Calculated properties

compound	method	remark	result
Σ33 [1-10] symmetrical tilt boundary on the (225) plane in b.c.c. tantalum	r2SCAN meta-GGA	not checked against measurements; may depend on the cell's size	Griffith work of fracture to the crystal's plain, relaxed surfaces 4.82 J/m²
the Σ21 (4-21)[11-2] symmetric tilt grain boundary in rock-salt TiN	r2SCAN meta-GGA	not checked against measurements	Griffith work of fracture to the crystal's plain, relaxed surfaces 2.87 J/m²; bulk W_sep on the GB planes 5.27 J/m²